First-principles data

bare W(110) slab, surface W atom (bonded to H and 10 W; level with the adsorbate-free surface's top heavy atom; one of 3 alike) beside reacted Zr(NMe2)4 (split into C8H23N4Zr (on W) and H (on W)), surface coverage 0.88 nm⁻² / r²SCAN on r²SCAN+rVV10 geometries (remark: other products may be lower) / ground-state Bader charge of W 0.08 e / W Bader charge (core-hole state, incl. hole charge) -0.49 e / peak-to-peak variation of the initial-state tungsten 4f7/2 shift among like atoms 0.07 eV